When a (311)-oriented surface of auricupride (Cu3Au) (5.6 Å film) is calculated with DFT-LDA, the surface formation energy is 2.30 J/m^2.

When the Ni5FeMn4(110) surface in P4/mmm, No. 123 (7.7 Å film) is calculated with DFT (PBEsol), the computed E_gap is 0.00 eV.

When a niobium dopant on a zirconium site (8-fold site) in Pt3Zr5 in P63/mcm, No. 193 (1 in 20) is calculated with HISS, the DOS within ~0.4 eV of EF is 0.512 states/eV per atom.

We ran mBEEF on a neutral vacant germanium site in GaMgSrGe2 in I-4m2, No. 119 (25-atom cell, from the pure elements) (remark: doubtful: it includes the strain energy of another functional's geometry) and found that its defect formation energy is 0.48 eV.

We ran r2SCAN meta-GGA on a film with its surfaces parallel to the (010) planes of SnAg2Ba2 (about 13 Å thick (on the ordered crystal's own axes), with Zn for the outermost Ag) and found that its work function φ is 2.64 eV.

We ran HISS on the Al4RhY2Ge2(100) surface in I4/mmm, No. 139 (6.2 Å film) and found that its computed E_gap is 0.00 eV.

We ran r2SCAN+SOC on a neutral Ir-on-Pt antisite in Mo3IrPtAl3 in R3 (32-atom cell) and found that its DOS within ~0.4 eV of EF is 0.751 states/eV per atom.

We ran HSE06 hybrid DFT on a (100) film of Ni3Ge (about 9 Å thick, with Cu for the outermost Ni) and found that its computed E_gap is 0.00 eV.

We ran DFT (PBEsol) on a neutral Nb-on-Zr antisite (site 1 of 2) in Zr2Ti2NbN5 in R3m (40-atom cell) (remark: doubtful: the cells may differ in a second way, such as a distortion that only some of them made, so their differences needn't come from the stated change) and found that its DOS within ~0.4 eV of EF is 0.387 states/eV per atom.

When Pb substituting for Ga in Co5Ni2Ga in Amm2 (1 in 4) is calculated with r2SCAN+rVV10 (remark: doubtful), the net spin magnetic moment per cell is 39.15 μ_B.

When MgGeSbAs in I212121, No. 24 is calculated with HSE06 hybrid DFT, the cell volume per atom is 27.8 Å^3/atom.

When neutral antisite magnesium on the phosphorus sublattice (site 1 of 3) in Mg5P8 in C2/m, No. 12 (26-atom cell, P-rich) is calculated with rSCAN (remark: doubtful: it includes the strain energy of another functional's geometry), the defect formation energy is 4.51 eV.

When a tin dopant on a gallium site (site 2 of 5) in Ga5InN5As in Cm, No. 8 (1 in 15) is calculated with mBEEF, the DOS within ~0.4 eV of EF is 0.069 states/eV per atom.

When a silver dopant on a lead site in a sheet of PbFAt (1 in 8) is calculated with DFT (PBEsol) (remark: doubtful), the net spin magnetic moment per cell is 0.123 μ_B and the largest single-site spin moment (m_max) is 0.021 μ_B.

We ran mBEEF on a copper dopant on a hafnium site in Th3P4-type hafnium(IV) nitride (1 in 12) (remark: doubtful: it includes the strain energy of another functional's geometry) and found that its ΔE_sub is 7.66 eV.

When the ordered LiBaP0.5Sb0.5(11-20) surface in P-6m2, No. 187 (9.4 Å film) is calculated with HSE06 hybrid DFT, the computed direct gap Eg,dir is 1.264 eV.